First-principles data

Q: What does PBEsol give for stannite-type CuZn2GaS4 (uniaxially strained by +1.5% along [001])?
A: The energy difference ΔE with respect to the unstrained lattice is 0.797 meV per atom and the σ (uniaxial, tension positive) is 0.944 GPa.

Task: estimate the PET-OMat-S (machine-learned potential) result for TiVSi2 [Pmmm] (+3.6% shear strain between [100] and [010]).
Answer: energy difference ΔE with respect to the unstrained lattice 9.322 meV per atom and tangential stress 6.073 GPa

Task: estimate the PBE+D3(BJ) result for Bi4 Br1 Cl3 O4 [Amm2] (+3% (001) biaxial strain).
Answer: energy difference ΔE with respect to the unstrained lattice 14.06 meV per atom and average in-plane stress (σxx + σyy)/2 (tensile > 0) 3.801 GPa

Q: What does PET-OMAD-S (machine-learned potential) give for IrNiSi2 [Pmm2] (+1% biaxial strain in the (001) plane)?
A: The energy difference ΔE with respect to the unstrained lattice is 2.577 meV per atom and the average in-plane stress (σxx + σyy)/2 (tensile > 0) is 3.272 GPa.

Task: estimate the PBEsol result for Co1 Fe1 Mn1 Ni1 [Pmm2] (+1.6% (001) biaxial strain) (remark: doubtful).
Answer: energy difference ΔE with respect to the unstrained lattice 8.994 meV per atom

Task: estimate the CHGNet 0.3.0 (machine-learned potential) result for Pt5NiSi3 [Amm2] (-1% biaxial strain in the (001) plane) (remark: doubtful: it relaxed to a cell whose proportions differ from the given one's by over 8%).
Answer: energy difference ΔE with respect to the unstrained lattice 1.614 meV per atom and average in-plane stress (σxx + σyy)/2 (tensile > 0) -1.695 GPa

Q: What does PET-MAD-S 1.6+D3(BJ) (machine-learned potential) give for BiAsN2F2 [C2/c] (+1.5% shear strain between [001] and [010])?
A: The energy difference ΔE with respect to the unstrained lattice is 0.211 meV per atom and the tangential stress is 0.270 GPa.

Q: What does PET-OMAD-S (machine-learned potential) give for C3 N1 Zr4 [R-3m] (-1.5% (0001) biaxial strain)?
A: The energy difference ΔE with respect to the unstrained lattice is 7.804 meV per atom and the average in-plane stress (σxx + σyy)/2 (tensile > 0) is -6.835 GPa.